When cubic Ni2SiO4 (space group Fd-3m) is calculated with PBEsol+SOC, the calculated VBM–CBM gap is 0.78 eV.